compound	space group	theory	remark	net magnetic moment [μB/atom]
Ga5Ni3Ho2	#36	DFT-r2SCAN	4f moments left out	0.0
GeMo31S64	#187	r2SCAN+rVV10	-	0.0
Li2V3Si3O10	C2/c	r2SCAN+U	the magnetic order is undecided	0.2
La2Cu15Zn2	R-3m	DFT-r2SCAN	-	0.0
ZrLaSb	#129	DFT-r2SCAN	the magnetic order is undecided	0.2
Pt8Ca2P	#187	DFT-r2SCAN	-	0.0
zincblende zinc polonide	-	DFT-r2SCAN	-	0.0
BiZr5	#189	DFT-r2SCAN	the magnetic order is undecided	0.0
Ag6GeO8S	#141	DFT-HSE06	-	0.0
wurtzite-kesterite ZnAg2SiS4	-	r2SCAN+rVV10	-	0.0
In2CuPSe2	#9	DFT-HSE06	-	0.0
In2NiCa	#63	r2SCAN+rVV10	-	0.0
Pd6KSe2	#123	DFT-r2SCAN	-	0.0
YKTe2	#166	r2SCANh	-	0.0
BaSbBr	#11	r2SCAN+rVV10	-	0.0
CdSeO3	Pnma	r2SCAN+rVV10	-	0.0